{"formula": "bilayer of α-In2Se3-type In2S3 (fourfold side down) on α-In2Se3-type In2S3 (fourfold side up) in AcBbA AbBcA stacking", "case": "P = 2 GPa along the layer normal, ABC notation starting at the bottom, uppercase for anion sites", "xc": "rev-vdW-DF2", "remark": "not checked against measurements; a layer's own planes slip at some shifts, so it may keep its form only by symmetry", "energy (enthalpy) relative to AcBbA BcCaB stacking [meV per unit cell]": 209.06, "perpendicular distance between facing atomic planes of neighbouring layers [angstrom]": 3.400}